DFT results

BMe3 adsorbed on Ru(0001), with a full layer of H in fcc hollows, coverage 0.99 per nm², intact / r²SCAN+rVV10 / minimum nonbonded C(ads)···Ru(surf) distance: 3.85 angstrom / largest change in C–H bond distance upon adsorption: 0.010 angstrom